Calculated properties

r2SCAN+rVV10 run on Sn2Te5 (No. 12), temp. 300 K finished: κL along a in a single 100 nm grain = 0.46 W/m·K, lattice thermal conductivity along the b axis within a single 100 nm grain = 1.5 W/m·K, lattice thermal conductivity along the c axis within a single 100 nm grain = 0.45 W/m·K
DFT-r2SCAN run on dimagnesium carbide (No. 225) finished: average on-site force constant of Mg = 141 N/m, average on-site force constant of C = 145 N/m
r2SCAN+U run on SrNi2V2O8 (R-3) finished: average on-site force constant of Sr = 45 N/m, average on-site force constant of Ni = 200 N/m, average on-site force constant of V = 783 N/m, average on-site force constant of O = 240 N/m
r2SCAN+rVV10 run on CH3CsN2O (No. 19) finished: average on-site force constant of Cs = 39 N/m, average on-site force constant of C = 863 N/m, average on-site force constant of O = 379 N/m, average on-site force constant of N = 675 N/m, average on-site force constant of H = 253 N/m
DFT-r2SCAN run on Zr2Mo2C3 (No. 12) finished: distance between the nearest molybdenum and carbon atoms = 2.07 angstrom, distance between the nearest zirconium and carbon atoms = 2.28 angstrom
DFT-r2SCAN run on CuGaTeS (No. 9) (remark: signs depend on the cell's orientation) finished: e31 coefficient = 0.08 C/m², e32 coefficient = -0.07 C/m², e33 coefficient = 0.00 C/m², e35 coefficient = 0.00 C/m²
DFT-r2SCAN run on Sc3Te2S2 (No. 12), temp. 300 K finished: cubic anharmonic force as a percentage of the harmonic force at classical thermal displacements = 18, percentage contribution of four-phonon processes to the scattering of heat-carrying phonons = 4, 100 × κC/(κP + κC) = 1
DFT-r2SCAN run on CuInGeS4 (No. 82) finished: mean atomic volume = 22 Å³/atom
r2SCAN+rVV10 run on ZnIr2Te4 (No. 227), temp. 600 K finished: cubic anharmonic force as a percentage of the harmonic force at classical thermal displacements = 21, percentage contribution of four-phonon processes to the scattering of heat-carrying phonons = 8, 100 × κC/(κP + κC) = 3
r2SCAN + SOC run on YVO2(SeO3)2 (No. 39) finished: intrinsic S at 900 K = 134 μV/K
DFT-r2SCAN run on Nd2Zr2O7 (Fd-3m) finished: high-frequency dielectric constant = 4.44, vibrational part of the static dielectric constant = 28.9, refraction index = 2.11, birefringence δ = 0.000, normal-incidence reflectance below the band gap = 0.127, electronic polarizability = 19.6 Å³ per formula unit
DFT-r2SCAN run on NaSbO3 (Fd-3m) finished: static εr = 10
r2SCAN and r2SCAN+rVV10 run on ordered Mg0.5Cd0.5Te0.25Se0.75 (No. 5) (remark: signs depend on the cell's orientation) finished: lattice-mediated part of the Pockels coefficient r61 = -0.44 pm/V, lattice-mediated part of the Pockels coefficient r43 = 0.26 pm/V, lattice-mediated part of the Pockels coefficient r32 = 0.25 pm/V, lattice-mediated part of the Pockels coefficient r12 = -0.29 pm/V, lattice-mediated part of the Pockels coefficient r41 = 0.46 pm/V, lattice-mediated part of the Pockels coefficient r52 = 0.21 pm/V
PBEsol + SOC run on Ir3Cu (No. 166) finished: plasma frequency = 6.8 eV, Fermi velocity vF (rms) = 0.56 ×10⁶ m/s, electronic density of states N(EF) for both spin directions = 0.77 per eV per atom, electron–phonon coupling constant λ = 0.32, electron–phonon transport coupling constant λtr = 0.35, phonon energy ħω where cumulative λtr(ω) reaches λtr/2 = 18 meV
DFT-r2SCAN run on lithium niobite (No. 160) finished: high-frequency dielectric constant = 8.16, vibrational part of the static dielectric constant = 6.67, refraction index = 2.86, birefringence δ = 1.312, normal-incidence reflectance below the band gap = 0.232, electronic polarizability = 6.48 Å³ per formula unit
DFT-r2SCAN run on Pd21Ge8 (No. 88) finished: F_vib(50 K) = 25 meV atom⁻¹, F_vib(100 K) = 20 meV atom⁻¹, F_vib(200 K) = -3 meV atom⁻¹, F_vib(298 K) = -37 meV atom⁻¹, F_vib(600 K) = -186 meV atom⁻¹, F_vib(1000 K) = -443 meV atom⁻¹